First-principles data

clean Ru(0001), bis(ethylcyclopentadienyl)ruthenium adsorbed on a full inhibitor layer of p-toluidine (bound by toluidine → C7H8N* + ½ H2; 1.9 per nm²), less one molecule per cell,, 1.57 nm² of surface per supercell
functional: optB88-vdW//r2SCAN+rVV10
remark: not checked against measurements
molecular adsorption energy (negative if bound): -1.93 eV

clean W(110), reaction Hf(MeCp)2Me2 → C14H19Hf* + H* (by C-H scission; Hf(MeCp)2Me2 = dimethylbis(methylcyclopentadienyl)hafnium) at a full inhibitor layer of acetic acid (bound by AcOH → C2H3O2* + ½ H2; 7.4 per nm²), 1.48 nm² periodic slab, gas held at 10 Pa
functional: transition-state theory on r2SCAN+rVV10
remark: not checked against measurements; from a constrained structure, not a true saddle; the final products' energy is unknown; the inhibitors move aside, over an unknown barrier; with estimated vibrations
log10 of the net rate per site in s⁻¹, ignoring competing reactions (150 °C): -51.4
log10 of the net rate per site in s⁻¹, ignoring competing reactions (250 °C): -42.2
log10 of the net rate per site in s⁻¹, ignoring competing reactions (350 °C): -35.9

bare TiN(100), reaction [C4H9S]* + GaMe3 → Me* + [C4H9S]GaMe2 (GaMe3 = trimethylgallium) at a full inhibitor layer of butanethiol (bound by BuSH → C4H9S* + ½ H2; 5.6 per nm²), less one molecule per cell,, 1.78 nm² cell, gas at 10 Pa
functional: transition-state theory on optB88-vdW//r2SCAN+rVV10
remark: not checked against measurements; from a constrained structure, not a true saddle; in the adsorbed product the ligand only bridges to the surface; the products lie above the transition state; the reference layer relaxed to a lower form; the separated products may be too high; the top may be a constrained point on the way into the layer; with estimated vibrations
log10 of the net rate per site in s⁻¹, ignoring competing reactions (150 °C): -14.8
log10 of the net rate per site in s⁻¹, ignoring competing reactions (250 °C): -10.9
log10 of the net rate per site in s⁻¹, ignoring competing reactions (350 °C): -8.2

amorphous HfO$_2$ with 6.7 × 10¹⁴ F atoms/cm², reaction MoO2Cl2 → MoO2Cl* + Cl* at a full inhibitor layer of butanethiol (bound by BuSH + F* → C4H9S* + HF; 4.2 per nm²), 1.19 nm² periodic slab, gas held at 10 Pa
functional: transition-state theory on rev-vdW-DF2//r2SCAN+rVV10
remark: not checked against measurements; from a constrained structure, not a true saddle; one patch of a glass that a learned potential made; other bonds change too; the product can fall back, so it assumes a further step that takes 1 s; the slab has a lower form; with estimated vibrations
log10 of the net rate per site in s⁻¹, ignoring competing reactions (250 °C): -14.4
log10 of the net rate per site in s⁻¹, ignoring competing reactions (400 °C): -14.2
log10 of the net rate per site in s⁻¹, ignoring competing reactions (550 °C): -14.0

clean Cu(111), reaction C3H7O* + H2O → iPrOH + OH* at a full inhibitor layer of isopropanol (bound by iPrOH → C3H7O* + ½ H2; 3.4 per nm²), 1.48 nm² periodic slab, gas held at 10 Pa
functional: transition-state theory on rev-vdW-DF2//r2SCAN+rVV10
remark: r2SCAN+rVV10 missed its lab check on layers' densities and losses
log10 of the net rate per site in s⁻¹, ignoring competing reactions (150 °C): 1.0
log10 of the net rate per site in s⁻¹, ignoring competing reactions (250 °C): 2.0
log10 of the net rate per site in s⁻¹, ignoring competing reactions (350 °C): 2.5
log10 of the net rate per site in s⁻¹, ignoring competing reactions (450 °C): 2.6

amorphous SiO2 with 4.1 OH per nm², reaction [C6H5O]* + MoCl5 → Cl* + [C6H5O]MoCl4 at a full inhibitor layer of phenol (bound by phenol + OH* → C6H5O* + H2O; 4.1 per nm²), less one molecule per cell,, 1.45 nm² cell
functional: HSE06-D3(BJ)//r2SCAN+rVV10
remark: not checked against measurements; an unconfirmed saddle; one patch of a glass that a learned potential made; the slab has a lower form
transition-state energy (relative to the separated reactants): 0.86 eV
activation barrier (from the adsorbed state): 1.67 eV

clean Mo(110), reaction C5H9O* + H2 → C5H10O + H* at a full inhibitor layer of pivalic acid (bound by tBuCOOH → C5H9O* + O* + ½ H2; 2.6 per nm²), 1.54 nm² of surface per supercell
functional: r2SCAN+rVV10
Bader charge of the reacting C atom at the transition state: 0.00 e
Bader charge of the reacting O atom at the transition state: -1.16 e